DFT results

Crystal & Symmetry & System & Theory & Remark & Surface energy [J/m²] \\
\hline
Fe3RhPd2 intermetallic & Cmmm & (100) surface plane, 3.8 Å slab & r2SCAN & doubtful: it includes the strain energy of another functional's geometry & 2.0 \\
zirconium palladium germanide ZrPdGe & Pnma & (001) surface plane, 11.5 Å slab & PBEsol & - & 2.4 \\
Mg2ScPd & F-43m & (110) surface, 9.4 Å film & LDA & doubtful: it includes the strain energy of another functional's geometry & 1.1 \\
LaPd5Ag2 intermetallic & I4/mmm & (100) surface plane, 6.2 Å slab & HSE06 & doubtful: it includes the strain energy of another functional's geometry & 1.2 \\